Calculated properties

Crystal; Space group; Theory; Remark; K/G; Longitudinal wave speed cL [km/s]; Shear-wave speed cs [km/s]; Mean sound speed [km/s]; Debye temperature [K]; Minimum lattice thermal conductivity [W/m·K]
CaPtBi; Pnma; r2SCAN meta-GGA; metallic, and in good metals electrons carry most of the heat; 2.69; 3.36; 1.68; 1.88; 194; 0.45
Ag2CuAsO4; P1; r2SCAN meta-GGA; -; 3.75; 4.03; 1.79; 2.02; 252; 0.75